formula	space group	functional	result
CaCu2Al3	P6/mmm	r²SCAN	phonon-limited resistivity at 300 K along the most conductive direction (r2SCAN) 7.24 μΩ·cm
Ni3RuSi4	Pm	r²SCAN	phonon-limited resistivity at 300 K along the most conductive direction (r2SCAN) 13.64 μΩ·cm
ScNi2Ga	Fm-3m	r²SCAN	phonon-limited resistivity at 300 K along the most conductive direction (r2SCAN) 19.88 μΩ·cm; weight resistivity due to phonon scattering (T = 300 K) 142.8 μΩ cm g/cm³
MgPd6Cu2	P42/mnm	r²SCAN	phonon-limited resistivity at 300 K along the most conductive direction (r2SCAN) 8.83 μΩ·cm; resistivity anisotropy ρ_max/ρ_min (r2SCAN) 1.05; electrical resistivity due to phonon scattering at 77 K, calculated with Ziman's formula and the r2SCAN functional 1.56 μΩ·cm; temperature coefficient of resistivity (TCR) due to electron-phonon scattering at 300 K, calculated with r2SCAN 0.355 % per K; τ_Drude (300 K, r2SCAN) 25.7 fs; Drude plasma frequency calculated with r2SCAN 4.58 eV
Y2MgAg3	P-3m1	r²SCAN	phonon-limited resistivity at 300 K along the most conductive direction (r2SCAN) 49.85 μΩ·cm
YHf2N3	P-3m1	r²SCAN	phonon-limited resistivity at 300 K along the most conductive direction (r2SCAN) 14.83 μΩ·cm
Zr6CN5	C2/m	r²SCAN	phonon-limited resistivity at 300 K along the most conductive direction (r2SCAN) 15.42 μΩ·cm
Ho2Pt8B	Amm2	r²SCAN	phonon-limited resistivity at 300 K along the most conductive direction (r2SCAN) 19.31 μΩ·cm
BaAg2Zn3	Cmcm	r²SCAN	phonon-limited resistivity at 300 K along the most conductive direction (r2SCAN) 33.12 μΩ·cm
HfZrN2	R-3m	r²SCAN	phonon-limited resistivity at 300 K along the most conductive direction (r2SCAN) 17.71 μΩ·cm
La3Bi2Te	C2/m	r²SCAN	phonon-limited resistivity at 300 K along the most conductive direction (r2SCAN) 26.91 μΩ·cm; resistivity anisotropy ρ_max/ρ_min (r2SCAN) 1.01; electron-phonon resistivity at 77 K in the Ziman approximation 5.42 μΩ·cm; temperature coefficient of resistivity (TCR) due to electron-phonon scattering at 300 K, calculated with r2SCAN 0.346 % per K; τ_Drude (300 K, r2SCAN) 17.2 fs; Drude plasma frequency calculated with r2SCAN 3.24 eV
LaPt8As2	C2/m	r²SCAN	phonon-limited resistivity at 300 K along the most conductive direction (r2SCAN) 30.59 μΩ·cm